Simulation summary

Task: estimate the DFT-HSE06 result for ZnSiAsP (I2₁2₁2₁) (periodic 1/1 multilayer).
Answer: mass per unit volume 4.081 g/cc, mean nearest-neighbour distance 2.319 angstrom, a-axis length 5.486 angstrom, b 5.530 angstrom, lattice constant c 10.69 angstrom and mean interatomic distance between phosphorus and its 4 nearest neighbouring atoms 2.332 angstrom

Q: What does DFT-r2SCAN give for Cr2NiB2 (Immm)?
A: The mass per unit volume is 7.058 g/cc, the mean nearest-neighbour distance is 1.965 angstrom, the a-axis length is 3.029 angstrom, the b is 4.349 angstrom, the lattice constant c is 6.581 angstrom and the mean interatomic distance between nickel and its 4 nearest neighbouring atoms is 2.001 angstrom.

Q: What does DFT-r2SCAN give for Cu₂SnIn (P3̄m1) (periodic 4/4 multilayer)?
A: The mass per unit volume is 8.088 g/cc, the mean nearest-neighbour distance is 2.597 angstrom, the a-axis length is 4.121 angstrom, the lattice constant c is 20.14 angstrom, the mean interatomic distance between tin and its 6 nearest neighbouring atoms is 2.691 angstrom and the mean interatomic distance between indium and its 6 nearest neighbouring atoms is 2.692 angstrom.

Task: estimate the DFT-r2SCAN result for Nb6CoRh (Pm-3) (1 + 1 superlattice).
Answer: mass per unit volume 8.982 g/cc, mean nearest-neighbour distance 2.614 angstrom, a-axis length 5.104 angstrom, mean interatomic distance between rhodium and its 12 nearest neighbouring atoms 2.857 angstrom and mean interatomic distance between cobalt and its 12 nearest neighbouring atoms 2.849 angstrom

Q: What does DFT-r2SCAN give for ordered Sn₀.₅Ge₀.₅S₂ (I4̄) (periodic 1/1 multilayer)?
A: The mass per unit volume is 3.352 g/cc, the mean nearest-neighbour distance is 2.253 angstrom, the a-axis length is 5.799 angstrom, the lattice constant c is 9.416 angstrom, the mean interatomic distance between germanium and its 4 nearest neighbouring atoms is 2.221 angstrom and the mean interatomic distance between tin and its 4 nearest neighbouring atoms is 2.417 angstrom.

Q: What does DFT-r2SCAN give for ordered Hf₂OsAl₁.₅In₁.₅ (P6̄m2) (periodic 1/1 multilayer)?
A: The mass per unit volume is 11.50 g/cc, the mean nearest-neighbour distance is 2.762 angstrom, the a-axis length is 5.388 angstrom, the lattice constant c is 8.730 angstrom, the mean interatomic distance between aluminum and its 6 nearest neighbouring atoms is 2.654 angstrom and the mean interatomic distance between indium and its 6 nearest neighbouring atoms is 2.726 angstrom.

Task: estimate the DFT-r2SCAN result for CsRbHfF4Br2 (Cm) (1 + 1 superlattice).
Answer: mass per unit volume 4.369 g/cc, mean nearest-neighbour distance 2.342 angstrom, a-axis length 13.95 angstrom, b 6.378 angstrom, lattice constant c 5.412 angstrom and ∠(a, c) of the conventional cell 92.74 degrees

Q: What does DFT-r2SCAN give for ordered Hf₀.₅Ti₀.₅In₀.₅Ga₀.₅ (P4mm)?
A: The mass per unit volume is 9.241 g/cc, the mean nearest-neighbour distance is 2.849 angstrom, the a-axis length is 2.981 angstrom, the lattice constant c is 8.311 angstrom and the mean interatomic distance between gallium and its 12 nearest neighbouring atoms is 2.877 angstrom.